{"formula": "wurtzite SnC", "sg": "P6₃mc", "case": "substitutional Sb on the Sn site, 1-in-18 replacement", "xc": "PBEsol", "substitution energy [eV]": 1.76}
{"formula": "zinc-blende BeSe", "case": "substitutional P on the Se site, 1-in-27 replacement", "xc": "PBEsol", "substitution energy [eV]": 2.29}
{"formula": "Zn₂SnGeO₆", "sg": "R3", "case": "substitutional Au on the Zn site (3-fold site), 1-in-8 replacement", "xc": "PET-OMat-S+D3(BJ) (machine-learned potential)", "substitution energy [eV]": 4.86}
{"formula": "In4TeSe2S", "sg": "P3m1", "case": "Al substituting for In (site 1 of 4), 1 in 16", "xc": "PBE+D3(BJ)", "substitution energy [eV]": -0.26}
{"formula": "ScInGa2O6", "sg": "R3", "case": "Pb substituting for In, 1 in 4", "xc": "PBEsol", "substitution energy [eV]": 2.63}
{"formula": "BaCaTi2O6", "sg": "Amm2", "case": "Pb substituting for Ba, 1 in 4", "xc": "r2SCAN", "substitution energy [eV]": 4.35}
{"formula": "WMoSe₂Te₂", "sg": "P6̄m2", "case": "substitutional Nb on the W site, 1-in-4 replacement", "xc": "PET-OMAD-S (machine-learned potential)", "remark": "doubtful: it includes the strain energy of another functional's geometry", "substitution energy [eV]": -1.49}
{"formula": "GeSi5N8", "sg": "Pm", "case": "C substituting for N (site 7 of 8), 1 in 16", "xc": "r2SCAN", "substitution energy [eV]": 3.47}
{"formula": "ZrWN₂", "sg": "P6̄m2", "case": "substitutional As on the N site (next to 3 W and 2 Zr), 1-in-16 replacement", "xc": "PBEsol", "remark": "doubtful", "substitution energy [eV]": 3.60}
{"formula": "Ta₂Si", "sg": "Ibam", "case": "substitutional Ga on the Si site, -1% biaxial strain in the (100) plane, 1/8 doping", "xc": "LDA", "substitution energy [eV]": 0.97}
{"formula": "SiC", "sg": "I4̄m2", "case": "substitutional B on the C site, +1% biaxial strain in the (001) plane, 1/16 doping", "xc": "SevenNet-0 (machine-learned potential)", "substitution energy [eV]": 1.52}
{"formula": "HfTiGa₂As₂", "sg": "C2", "case": "substitutional Zr on the Ti site, 1-in-6 replacement", "xc": "r2SCAN", "remark": "doubtful: it includes the strain energy of another functional's geometry", "substitution energy [eV]": -0.54}